| Crystal | Space group | System | Functional | Remark | Result |
|---|---|---|---|---|---|
| gaseous PhCN | - | name: benzonitrile | ωB97M-V//ωB97X-D3(BJ) | - | C 2p character of the orbital vacated on vertical ionization 84 %; N 2p character of the orbital vacated on vertical ionization 14 %; √⟨r²⟩ of the orbital emptied upon vertical ionization 2.2 Å |
| amorphous In-Zn oxide (In:Zn = 1:5) | - | O atom (bonded to 4 Zn at 1.95 to 2.33 Å), defect-free, quenched sample 2 | r²SCAN | such values missed their lab check; a learned potential made the glass | oxygen-17 quadrupolar coupling C_Q 3.01 MHz; asymmetry parameter of the nuclear quadrupole interaction 0.71 |
| β-Si3N4 | P63/m | B on Si's site next to C on Si's site, in its lowest form at each charge | r²SCAN | its two charges lie on unlike sites or axes; not checked against measurements | (1+/0) donor level above the valence band 0.04 eV; pressure coefficient of the (+1/0) transition level relative to the valence band maximum -6 meV/GPa; pressure dependence of the (+1/0) level depth below EC, d(EC − ET)/dP 20 meV/GPa |
| Ta(NMe2)5 adsorbed on 4H-SiC(0001), with one H on each top Si atom | - | associative (non-dissociative) adsorption at 1.02 nm⁻² | r2SCAN+rVV10 | - | total Bader charge summed over the adsorbate atoms, net of nuclear charge -0.02 e; vacuum-level change caused by the adsorbate -0.31 eV |
| amorphous indium gallium zinc oxide with an atomic ratio of In:Ga:Zn = 4:2:3 | - | metal with a share of the trapped electrons at interstitial H (charge -1; with two electrons trapped on metals) | r²SCAN | such values missed their lab check, which had only other elements; a learned potential made the glass; most sites may ionize in a larger cell; some sites include a lasting rearrangement of the glass; most sites are probably less stable than at charge +1 | ¹¹⁵In C_Q magnitude (mean of 28 In sites) 257 MHz; smallest absolute ¹¹⁵In quadrupole coupling constant C_Q among 28 sites where the atom is In 74 MHz; max. absolute ¹¹⁵In QCC (C_Q, 28 In sites) 418 MHz; 1σ spread in the magnitude of C_Q(¹¹⁵In) across 28 In sites 96 MHz; ¹¹⁵In C_Q magnitude (mean of the 8 sites with 3 O neighbors) 329 MHz; ¹¹⁵In C_Q magnitude (mean of the 15 sites with 4 O neighbors) 259 MHz |
| PtCl(CO)₂ on the silicon-terminated PtSi(011) surface, Miller index referred to axes b < a < c | - | - | rev-vdW-DF2 | a bond is so stretched that an adsorbate may be little more than its pieces; some starts fell apart, so it may be short-lived | q_Bader(ads) -1.75 e; Δφ on adsorption at 1.58 nm² per adsorbate 0.30 eV; wavenumber of the stiffest harmonic adsorbate mode 1767 1/cm |
| α-aluminium oxide | - | substitutional Ge impurity at the Al site adjacent to H in an interstitial position (Ge_Al–Hᵢ), charge +1, spin 1/2, about C1 symmetry, nucleus: Ge with 5 O at 1.82 to 2.14 Å, part of the defect and with the most spin | PBEsol on HSE06 geometries | this charge is never the stable one | ⁷³Ge NQCC (eQV_zz/h) 23.1 MHz; integrated spin magnetization in the atom's Voronoi volume 0.385 electrons |
| MoP (molybdenum monophosphide) | P-6m2, No. 187 | unsupported nanowire of diameter 0.48 nm with its axis along [0001], made, 4 atoms per unit cell, composition Mo₂P₂, T = 300 K, transport along the wire axis | PBEsol + non-self-consistent spin-orbit coupling on rescaled r2SCAN geometries | not checked against measurements; partly reconstructed from the ideal cut; gapped, so only thermal carriers conduct and the value is very unsure | ballistic conductance 0.0040 G₀; ballistic conductance per unit cross-sectional area 0.0017 ×10¹⁵ S/m²; bulk-normalized ballistic conductance per area 0.0023; CRTA conductivity divided by the bulk value at identical τ 0.0007 |
| InGaZnO₄ (indium gallium zinc oxide) | P2/m, No. 10 | substitutional Hf impurity at the In site adjacent to antisite Zn on the Ga sublattice (HfIn–ZnGa), row-ordered Ga/Zn, charge state 0, at the In site coordinated by 6 O (2.17–2.23 Å) | r²SCAN | - | avg. Bader charge (2 O sites, 1.3 Å from defect center) -1.31 e; atoms-in-molecules (AIM) charge of one zinc atom 1.6 Å from the defect's center 1.34 e; avg. Bader charge (2 O sites, 2.8 Å from defect center) -1.31 e; avg. Bader charge (2 Zn sites, 2.9 Å from defect center) 1.33 e; avg. Bader charge (2 O sites, 3.0 Å from defect center) -1.29 e; avg. Bader charge (2 O sites, 3.1 Å from defect center) -1.31 e |
| layered hexagonal phase of AlN containing zinc at 25% and titanium at 25% of the cation sites, constrained to stay flat | - | stress-free, Al₂₄Zn₁₂Ti₁₂N₄₈ SQS supercell, one configuration | PBEsol | not checked against measurements | energy referenced to the wurtzite polymorph 86.6 meV per formula unit |
| fluorinated anatase TiO2(101), with 10.3 F per nm² | - | top Ti atom (originally bonded to 4 O and 2 F) carrying 1 CH3 (the surface has 1 F fewer), 1.16 nm² cell | r2SCAN+rVV10 | a state may be metastable | Bader atomic charge of Ti 2.25 e; total Bader charge of the ligands -0.29 e; outward displacement of the Ti atom -0.02 Å; shortest Ti-surface bond distance, d_min 1.93 Å; number of surface atoms still bonded to the Ti atom 5 |
| Si (elemental silicon) | - | substitutional Mg atom (MgSi), charge -1, C3v but nearly Td symmetry, atom: the defect's Mg, with 4 Si as neighbours | RPBE at r2SCAN's lattice | - | ωE (stiffest axis, all other atoms clamped, 64-site cell, 1 k-point) 301 1/cm |